LDA + Kubo-Greenwood on PBEsol geometries gives H atoms randomly occupying interstitial sites in ruthenium aluminide (RuAl) (space group Pm3̄m) (2.8 per 100 lattice sites, atoms at rest, averaged over directions) (remark: not checked against measurements; the extrapolation to zero broadening is over 20% unsure) a residual resistivity ρ0 of 2.2 uOhm cm and a specific residual resistivity of the defects ρ0/c of 0.78 μΩ cm per % of sites.
r²SCAN predicts that a La vacancy in hexagonal lanthana (space group P3̄m1) (net spin 1 μB at charge 0 and 0 μB at charge -1, in a metastable form at charge 0) (remark: the same atoms are lower as another defect; such energies were too low in their lab check) has an Eem^vert (e⁻ capture, initial q = 0) of 3.68 eV.
HSE06-D3(BJ)//r2SCAN+rVV10 predicts that the reaction [C5H7O2]* + HfI4 → I* + [C5H7O2]HfI3 at a full inhibitor layer of acetylacetone (enol) (bound by Hacac + NH2* → C5H7O2* + NH3; 3.4 per nm²), less one molecule per cell, on amorphous Si₃N₄ film surface with NH₂ and NH site densities of 4.3 and 4.3 nm⁻², respectively (1.16 nm² cell) (remark: not checked against measurements; its edge-sharing tetrahedra may be unusually reactive; one patch of a glass that a learned potential made; the slab has a lower form) has a transition-state level, with the zero of energy at the separated reactants of 0.28 eV, an ETS − EIS, with the adsorbed state as initial state (IS) of 2.06 eV, an E(adsorbed products) − E(separated reactants) of -1.52 eV and a reaction energy including product desorption, relative to the separated reactants of -0.51 eV.
r2SCAN-D4/SMD//B3LYP-D4 predicts that the aqueous cleavage of the Si-O bond of Si(OCH3)2(CH2OC(O)(C(CH3)(=CH2)))-OCH3 by OH⁻ (3 further explicit waters, etchant at 1 mol/L, associative path) (remark: this method missed its lab check) has a G_rel of the reactant complex (RC) at 25 °C, with the infinitely separated reactants set to zero of 27.9 kJ/mol, a ΔG_TS1 relative to the sum of the isolated reactants (Si–O bond making, T = 25 °C) of 51.7 kJ/mol, a Gibbs free energy change for forming the intermediate adduct from the separated reactants at 25 °C of 5.7 kJ/mol, a ΔG_TS2 (Si-O breaking + 2 H transfers, T = 25 °C, relative to the free reactants) of 29.8 kJ/mol and a Gibbs energy ΔG of the post-reactive complex relative to the reactants at infinite separation (25 °C) of -26.2 kJ/mol.
r2SCAN+rVV10 predicts that the reaction C4H9S* → C4H8 + S* + H* at a full inhibitor layer of butanethiol (bound by BuSH + OH* → C4H9S* + H2O; 4.1 per nm²) on a-WO₃ with 4.1 OH/nm² (W native oxide model) (1.46 nm² cell) (remark: one patch of a glass that a learned potential made) has a dTS(H–O) of the bond formed in the reaction of 1.16 Å, a S–C separation at the saddle point for the bond that breaks of 2.31 Å, a C–H separation at the saddle point for the bond that breaks of 1.41 Å, a lower bound on the imaginary frequency of the transition state of 901 cm⁻¹ and a zero-point correction to the energy barrier (ΔZPE‡) of -0.17 eV.
r²SCAN predicts that an Au atom occupying a Ga lattice site in gallium(III) nitride (GaN) (net spin 2 μB at charge 0 and 1 μB at charge -1) (remark: such energies were too low in their lab check) has an Eem^vert (e⁻ capture, initial q = 0) of 0.81 eV, a vertical electron photoionization energy of the defect in charge state -1 of 1.62 eV, an Eem for hole capture at q = -1 (vertical, if radiative) of 0.75 eV and a vertical optical ionization energy, hole to the valence band, initial charge state 0 of 1.55 eV.
PBEsol on HSE06 geometries gives the F-F pair (F_O–Fᵢ) in IGZO (InGaZnO₄) (space group P2/m) (Ga and Zn ordered in rows, charge +1, spin 1/2, on the O site with 2 Ga and 2 Zn at a mean 1.99 Å, about C1 symmetry, nucleus: O with 1 Ga at 1.81 Å and 2 Zn at 2.11 to 2.13 Å, with the most spin) a ¹⁷O isotropic hyperfine coupling constant of -31.8 MHz, an axial component of the ¹⁷O hyperfine tensor, (A∥ − A_iso)/2 of -64.0 MHz, a ¹⁷O quadrupolar coupling constant CQ of -4.97 MHz and a spin-up minus spin-down electron count in the atom's Voronoi cell of 0.406 electrons.
optB88-vdW//rev-vdW-DF2 predicts that the Ir(CH₂CHCH₂)₂(CH₂CHCH)* fragmentation step giving Ir(CH₂CHCH₂)₂* + CH₂CHCH* on an IrAl(110) slab with an Al/Ir mixed termination (remark: the same calculation in rev-vdW-DF2 missed its lab check) has an ETS − EIS, with the adsorbed reactant as initial state of 0.51 eV.
unimolecular rate theory on ωB97M(2)//PBE0-D3(BJ) predicts that gaseous Mo(N(CH3)2)4 (10 Pa in 100 Pa of N2) (remark: the same calculation in ωB97M-V missed its lab check on main-group rates) has a log10 of the upper-bound overall first-order rate of one-step unimolecular decomposition in s⁻¹ at 100 °C of -4.6, a log10 of the upper-bound overall first-order rate of one-step unimolecular decomposition in s⁻¹ at 200 °C of 0.7, a log10 of the upper-bound overall first-order rate of one-step unimolecular decomposition in s⁻¹ at 300 °C of 4.1, a log10 of the upper-bound overall first-order rate of one-step unimolecular decomposition in s⁻¹ at 400 °C of 6.2 and a T(k_tot,upper = 0.01 s⁻¹) for one-step unimolecular decomposition of 145 °C.
transition-state theory on r2SCAN+rVV10 predicts that the reaction C5H7O2* + H2 → Hacac + H* at a full inhibitor layer of acetylacetone (enol) (bound by Hacac → C5H7O2* + ½ H2; 2.7 per nm²) on bare Cu(111) (1.48 nm² cell, gas at 10 Pa) (remark: this method missed its lab check on layers' densities and losses) has a log kb (base 10, backward reaction, s⁻¹) at 250 °C of 9.2, an Ea for desorption of the gaseous product (Arrhenius, 250 °C) of 0.51 eV, a base-10 logarithm of the Arrhenius A factor for release of the gaseous product from the surface, in s⁻¹, at 250 °C of 17.0, a lg(k_des/s⁻¹) for gaseous product desorption, T = 250 °C of 12.1 and a log10 γ (γ = reaction probability per collision) at 250 °C of -7.2.
r2SCAN-D4//ωB97X-D3(BJ) gives the gas-phase ion-pair formation e⁻ + GaBr3(OMe2) → GaBr3⁻ + Me2O⁺ + e⁻ (remark: not checked against measurements) a 0 K thermochemical threshold energy of 8.29 eV.
HSE06//r2SCAN+rVV10 predicts that the reaction HF(g) → HF(surface, split or whole) on hydroxylated low-quartz SiO₂(0001) with 9.7 × 10^14 cm⁻² geminal silanols, after adsorbing 4.2 × 10^14 cm⁻² HF (1.44 nm² cell) (remark: not checked against measurements; a rebuilt layer, which a real surface needn't reach) has an integral reaction energy at this coverage, averaged from zero coverage of -0.64 eV and an average reaction energy from 2.8 per nm² to this coverage of -0.62 eV.